DFT-HSE06 gives 3-fold coordinated VO with neighboring Nb and La in HfO2 for Δμ(O) = −3 eV (remark: Fermi level 2 eV below the conduction edge) a formation energy of 2.91 eV.